ZnPd<sub>3</sub>Cu<sub>4</sub> [No. 229]; DFT-HSE06 (remark: doubtful: the cell and its end members may not have kept one structure); energy of mixing from PdCu and ZnCu in the Pm-3m structure -61.88 meV/atom